Computed values

r2SCAN predicts that orthorhombic ruthenium diboride (+2% uniaxial deformation along [001]) (remark: without LO-TO splitting) has a maximum zone-center phonon frequency (no LO-TO splitting) of 845 cm-1. PBEsol predicts that NbTa2Al6 [C222] has a volume per atom of 16.5 Å^3/atom. MACE-MPA-0 (machine-learned potential) gives the hafnium niobium oxide Hf3NbO8 [#221] a volume per atom of 10.8 Å^3/atom. mBJ gives the lithium hafnium tungsten selenide Li2HfWSe6 [#146] a direction-averaged hole mass m_h (harmonic mean) of 1.258 m_e.